Simulation summary

## interstitial H in amorphous In-Sn oxide (In:Sn = 5:1), mean over sites
HSE06 (relaxed in HSE06) results
remark: a learned potential made the glass; probably too shallow; leaves out levels buried in the valence band, so may be too shallow
occupied H single-particle level referenced to the conduction band edge, charge -1: -1.54 eV